## α-cristobalite SiO2(101) with 4.9 single silanols per nm², band of the rock of CH3 bonded to N (mixed with the C-C stretch of CH bonded to two C and Hf; the 2nd highest in wavenumber of 3 such; 3 modes per cell) at the reacting site after the step O-H* + HfCp(NMe2)3 → O-Hf(C5H5)(NMe2)2* + HNMe2, 1.6 nm² cell
r²SCAN+rVV10 results
remark: such values missed their lab check in r2SCAN+rVV10; the product may have lower forms
harmonic freq. (intensity-weighted avg.): 1159 cm^-1
harmonic wavenumber with deuterium substituted for hydrogen: 943 cm^-1

## diamond cubic Si, defect pair of C in an interstitial position and a substitutional Ga atom (Cᵢ–Ga(Si)), charge 0, C2v symmetry, local vibrational mode: the highest of 2
PBEsol at r²SCAN's lattice results
vibrational wavenumber in the harmonic approximation using a cell with 64 sites and a single k point: 964 cm^-1

## β-Si₃N₄(0001) with surface densities of 6.0 nm⁻² for NH₂ and 6.0 nm⁻² for NH, band of the symmetric N-H stretch of weakly hydrogen-bonded NH2 bonded to Si (4 modes per cell) at the reacting site after the step N-H* + MoF6 → N-MoF5* + HF, 1.5 nm² supercell
r²SCAN+rVV10 results
remark: such values missed their lab check in r2SCAN+rVV10; the product may have lower forms
harmonic freq. (intensity-weighted avg.): 3521 cm^-1
harmonic wavenumber with deuterium substituted for hydrogen: 2547 cm^-1

## monoclinic HfO2 (P21/c), Sn on Hf's site next to interstitial N, charge +3, C1 symmetry, local vibrational mode: the 2nd highest of 2
PBEsol at r²SCAN's lattice results
remark: its lab check passed, but had no case like this; the structure may be metastable in r2SCAN; may lie within the host's longitudinal optical band
vibrational wavenumber in the harmonic approximation using a cell with 96 sites and a single k point: 862 cm^-1